Computed values

At the DFT-r2SCAN level, Zr₂Ag₅B₂ [P3̄m1] shows an elastic shear modulus of 50 GPa and an E-modulus of 130 GPa. At the DFT-r2SCAN level, Pd8Ge [I4/mmm] shows a formation enthalpy of -0.17 eV/atom. According to DFT-HSE06, MgCdSb₄ [F222] has a calculated band gap of 1.04 eV. At the HSEsol level, MgIn₂O₄ [P4₁22] shows a calculated band gap of 3.12 eV. At the DFT-r2SCAN level, ScZr₃N₄ [Pm3̄m] shows a formation enthalpy of -2.02 eV/atom. At the DFT-r2SCAN level, KSr₂Ta₃O₉ [P6₃/mmc] shows a formation enthalpy of -3.03 eV/atom. According to DFT-r2SCAN, GaO [P6₃/mmc] has a D_calc of 5.47 g cm⁻³, an energy relative to competing phases of 163 meV per atom and an atomisation energy per atom of 4.45 eV/atom. At the r2SCAN, for the best-conducting or the mean polarisation level, Cu7S3Cl4 [P3m1] shows a lowest plasmon energy (best-conducting or mean polarization) of 1.85 eV. According to r2SCAN+rVV10, NiPdS3 [P21/m] has a D_calc of 4.47 g cm⁻³, an energy relative to competing phases of 138 meV per atom and an atomisation energy per atom of 4.04 eV/atom. According to DFT-r2SCAN, the AgZnIn₄ (2 1 1) surface [P4/nbm] has an electron work function of 3.87 eV. At the DFT-r2SCAN level, Hg₂TeF₅ [Cm] (wavelength: 633, thickness: 10) shows a ΔR between polarizations at 633 nm of 80 points. At the DFT-r2SCAN level, Sc3As2Te [P63/mmc] shows a D_calc of 5.18 g cm⁻³, an energy relative to competing phases of -7 meV per atom, an atomisation energy per atom of 4.92 eV/atom and a DOS(E_F) of 0.30 per eV per atom. According to DFT-PBEsol, HfRhSi [P6̄2m] has a D_calc of 11.15 g cm⁻³, an energy relative to competing phases of 30 meV per atom and a DOS(E_F) of 0.65 per eV per atom. At the Boltzmann equation in r2SCAN, with S's mass set to 14 level, Ga₂SiS [I4̄2d] (temperature: 300, mass of: S, mass: 14.0) shows a relative coherence contribution to the lattice thermal conductivity at 300 K (BTE, r2SCAN, one element's mass changed) of 1.36 %, a relative weight of four-phonon processes in the scattering of heat-conducting phonons at 300 K after changing the mass of one atomic species (r2SCAN Boltzmann transport) of 10.5 %, a phonon mean free path at 50% cumulative lattice thermal conductivity at 300 K (BTE, r2SCAN, one element's mass changed) of 118.0 nm, a r2SCAN phonon thermal conductivity in the a direction at 300 K from Boltzmann transport theory with one element's mass artificially altered of 14.78 W/mK, a r2SCAN lattice thermal conductivity κ_lat in the b direction at 300 K from the Boltzmann transport equation with one element's mass altered of 14.78 W/mK and a lattice thermal conductivity along the c axis at 300 K (BTE, r2SCAN, one element's mass modified) of 15.49 W/mK. According to r2SCAN+rVV10, RuSiSe [Pmn2₁] has a total magnetic moment per atom of 0.00 μ_B/atom. According to DFT-PBEsol, CaIrSi₂P [I4mm] has a total magnetic moment per atom of 0.00 μ_B/atom.